Computed values

## clean Cu(111) surface, dicarbonyl(cyclopentadienyl)cobalt adsorbed on a full inhibitor layer of butanethiol (bound by BuSH → C4H9S* + ½ H2; 6.1 per nm²), less one molecule per cell,, surface cell area 1.48 nm²
r²SCAN+rVV10 results
remark: not checked against measurements
E_ads of the molecule (negative = bound): -0.50 eV